First-principles data

## half-Heusler LiPZn
PBEsol results
calculated minimum direct energy gap: 1.642 eV

## tetragonal ordered Sn0.5Si0.5O2 in I41md, No. 109
LDA results
remark: doubtful: the cell and its end members may not have kept one structure
alloy formation enthalpy from the P42/mnm parent compounds SnO2 and SiO2: 132.5 meV atom⁻¹

## tetragonal GaN2Y in P-4m2, No. 115
r2SCAN results
E_f: -1.00 eV atom⁻¹

## orthorhombic AgAl3 in Cmmm, No. 65
LDA results
atomic volume: 15.8 Å^3/atom

## tetragonal BeS2Zn in P-4m2, No. 115
MACE-MPA-0 (machine-learned potential) results
elastic tensor component C44: 58.96 GPa
Voigt-Reuss-Hill Poisson ratio ν_VRH: 0.270
isotropic aggregate V_P: 6.444 km/s
polycrystalline transverse sound velocity: 3.619 km/s
Debye temperature from elastic constants: 464.5 K

## KH in Fm-3m
PBEsol results
max. Γ phonon freq. (computed cell): 659.2 cm-1
Voigt-Reuss-Hill Poisson ratio ν_VRH: 0.202
isotropic aggregate V_P: 4.459 km/s
polycrystalline transverse sound velocity: 2.726 km/s
Debye temperature from elastic constants: 321.5 K

## In2AlNP2 in Imm2
PBEsol results
Debye temperature from elastic constants: 356.1 K

## chalcopyrite As2CdSi in I-42d, No. 122
PBEsol results
atomic volume: 23.8 Å^3/atom